{"formula": "Pb4Mg2S3Se3", "sg": "C2/m", "xc": "LAK", "calculated smallest direct gap [eV]": 1.295}
{"formula": "PdHgS2", "sg": "P3m1", "xc": "GGA-PBEsol", "theoretical density [g/cc]": 7.755, "average nearest-neighbor distance [Å]": 2.458, "a-axis length [Å]": 3.573, "mean distance d_avg of the 6 nearest atoms from the Pd site [Å]": 2.406}
{"formula": "NbIr3", "sg": "P63/mmc", "xc": "GGA-PBEsol", "minimum optical phonon frequency ω_min at the Γ point (imaginary modes negative) [1/cm]": 117.4}
{"formula": "RuMo2Al", "sg": "Ama2", "xc": "HSE06 hybrid DFT", "DOS near E_F (about ±0.2 eV) [states/eV per atom]": 0.542}
{"formula": "NbWSSe3", "sg": "P3m1", "case": "(0001) biaxial strain, ε = +1.6%", "xc": "HSE06+D3(BJ)", "DOS near E_F (about ±0.2 eV) [states/eV per atom]": 0.392, "strain energy E_s [meV atom⁻¹]": 7.169, "mean in-plane stress σ_∥ (positive = tensile) [GPa]": 3.885}
{"formula": "SnMoS4", "sg": "Cm", "case": "cell parameters taken from SnMoSe4", "xc": "optPBE-vdW", "DOS near E_F (about ±0.2 eV) [states/eV per atom]": 0.427}
{"formula": "Hf4Ru", "sg": "I4/m", "xc": "WC", "calculated E_g [eV]": 0.0}
{"formula": "Ga3B4P7", "sg": "I-4m2", "xc": "DFT-LDA", "calculated smallest direct gap [eV]": 0.239}